With PET-OMat-S (machine-learned potential), we obtain for Hg2ZnSe2Te [I-4m2] a volume of 30.1 Å³/atom.

Calculations on rock-salt MgSe [Fm-3m] with HSE06 hybrid DFT yield a volume of 20.4 Å³/atom.